Q: What does r2SCAN give for Ca8AgAu2 (Cm)?
A: The 4d-projected electron count per Ag site in the occupied bands is 9.9, the centroid of the occupied Ag 4d PDOS (E$_{F}$ = 0) is -4.86 eV, the 5d-projected electron count per Au site in the occupied bands is 9.8 and the centroid of the occupied Au 5d PDOS (E$_{F}$ = 0) is -4.89 eV.

Q: What does r2SCAN give for tetragonal GeLaMg$_{2}$Si (I4mm)?
A: The real dielectric function ε$_{1}$(633 nm) is 5.7 and the imaginary relative permittivity (2nk) at 633 nm is 18.

Q: What does r2SCAN give for cubic FeIrMgNb (F$\bar{4}$3m)?
A: The net spin moment is 0.00 μ_B/atom.

Q: What does r2SCAN give for PtAl2 (Pnma)?
A: The unscreened Drude plasma frequency ħω_p is 5.69 eV, the smallest eigenvalue of the unscreened plasma frequency tensor is 5.44 eV, the first (lowest) plasmon energy is 19.01 eV, the plasmonic figure of merit −ε′/ε″ at 633 nm is 0.05, the solar absorptance of an opaque sample is 40 % and the daylight transmittance of a 10 nm film is 31 %.

Task: estimate the r²SCAN+U result for monoclinic Cl$_{6}$MnNa$_{3}$ (P2$_{1}$/c).
Answer: net spin moment 0.40 μ_B/atom

Q: What does r²SCAN+rVV10 give for Rb6SbO5Cl (F-43m)?
A: The minimum Sb–O interatomic distance is 1.88 Å, the minimum Rb–O interatomic distance is 2.69 Å and the minimum Rb–Cl interatomic distance is 4.00 Å.

Q: What does r2SCAN give for monoclinic calcium triphosphide (C2/m)?
A: The ε″ (interband, 3 eV) is 11 and the ε″ (interband, 5 eV) is 13.

Task: estimate the r²SCAN+rVV10 result for NaCeTeS (R3m).
Answer: 5d-projected electron count per Ce site in the occupied bands 1.8, 4f-projected electron count per Ce site in the occupied bands 1.2, occupied Ce 4f band center relative to the valence band maximum -0.22 eV, 5s-projected electron count per Te site in the occupied bands 1.7, occupied Te 5s band center relative to the valence band maximum -10.62 eV and 5p-projected electron count per Te site in the occupied bands 4.7

Q: What does r²SCAN+rVV10 shifted to the HSE06 gap give for C10H9N3O2S2 (P-1)?
A: The zero-frequency electronic refractive index is 2.04, the high-frequency dielectric constant ε$_{∞}$ is 4.14, the index of refraction n for 589 nm light is 2.36, the long-wavelength refractive-index anisotropy is 0.925, the Δn(589 nm) is 1.548 and the direct absorption onset at α = 1 μm⁻¹ is 2.38 eV.

Q: What does r2SCAN give for hexagonal GaHfRh (P$\bar{6}$2m)?
A: The unscreened Drude plasma frequency ħω_p is 2.63 eV, the smallest eigenvalue of the unscreened plasma frequency tensor is 2.26 eV, the solar absorptance of an opaque sample is 50 %, the daylight transmittance of a 10 nm film is 20 % and the average interband ε₂ between 800 and 2500 nm is 26.

Q: What does r²SCAN+U+rVV10 give for triclinic BrCl$_{3}$Mo (P$\bar{1}$)?
A: The splitting between the top valence band and the next same-spin band is 0.10 eV.

Task: estimate the r2SCAN result for hexagonal Al$_{5}$Ru (P$\bar{6}$2m).
Answer: ħω_p 4.15 eV, root-mean-square Fermi velocity 4.95 ×10⁵ m/s, ρλ 15.6 ×10⁻¹⁶ Ω m², ħω_p,min 3.97 eV, ħω_p (max) 4.48 eV and resistivity scaling figure of merit ρλ for the best axis 12.2 ×10⁻¹⁶ Ω m²